First-principles data

Within rMS-RPBEl, tetragonal CdSnTe2 in P4/mmm, #123 (remark: doubtful) is found to have an enthalpy of mixing ΔH_mix from the Fm-3m end members SnTe and CdTe of -9.615 meV per atom.